Task: estimate the DFT (r2SCAN) result for Sc2Ni2Zn (P4/mbm).
Answer: Sc 3d partial density of states at the Fermi level per eV per Sc atom 1.04, Ni 3d partial density of states at the Fermi level per eV per Ni atom 0.41 and Zn 3d partial density of states at the Fermi level per eV per Zn atom 0.008

Q: What does DFT (r2SCAN) give for monoclinic BiPtPd (C2/m)?
A: The density of states at the Fermi energy including spin-orbit interaction is 0.49 per eV per atom.

Q: What does DFT (r2SCAN) give for rhombohedral Zr<sub>2</sub>HfN (R-3m)?
A: The computed band gap is 0.0 eV.

Task: estimate the hybrid DFT (HSE06) result for triclinic C<sub>18</sub>H<sub>24</sub>N<sub>2</sub>O<sub>10</sub>S<sub>2</sub> (P-1).
Answer: computed smallest valence-to-conduction band separation at the same k-point 3.95 eV and computed E<sub>g</sub>^SOC 3.95 eV

Task: estimate the DFT (r2SCAN) result for Ba5Pt2Zn5 (C2/m).
Answer: stiffness matrix element C<sub>46</sub> 1.3 GPa

Task: estimate the r²SCAN+rVV10 result for hexagonal Sr<sub>3</sub>Na<sub>3</sub>SbAs<sub>2</sub> (P-62m).
Answer: computed smallest valence-to-conduction band separation at the same k-point 1.32 eV and computed E<sub>g</sub>^SOC 1.25 eV

Task: estimate the DFT (r2SCAN) result for monoclinic Sc<sub>6</sub>AuSe<sub>5</sub> (C2/m).
Answer: unscreened intraband plasma energy 2.34 eV, lowest principal unscreened plasma frequency 2.22 eV, energy of the lowest plasmon mode 2.93 eV, spectral width of the transmission window above the plasmon 0.00 eV, Q<sub>LSP</sub> (−ε′/ε″) at 633 nm 0.40 and α<sub>s</sub> (opaque sample) 50 %

Task: estimate the r²SCAN+rVV10 shifted to the HSE06 gap result for C8H20N2O2S (C2/c).
Answer: direct optical absorption onset E<sub>onset</sub> at 1 μm⁻¹ 7.60 eV, computed absorption threshold measured from the band-gap energy 0.68 eV, direct optical absorption onset E<sub>onset</sub> at 10 μm⁻¹ 8.61 eV, α<sub>dir</sub>(589 nm) 0.00 per μm and ideal PCE at 0.5 μm absorber thickness (direct transitions only) 0.0 %